Calculated properties

When In<sub>4</sub>AuPdNa<sub>2</sub> (No. 38) is calculated with r²SCAN, the quadrupole coupling size (Au) is 265 MHz and the highest NQR line (Au) is 133 MHz.

When AuCuTi<sub>2</sub> (No. 99) is calculated with r²SCAN, the quadrupole coupling size (Au) is 226 MHz and the highest NQR line (Au) is 113 MHz.